Calculated properties

Br6InRh (C2), ultrathin sheet, 1-layer / r2SCAN+rVV10 / electron affinity: 4.69 eV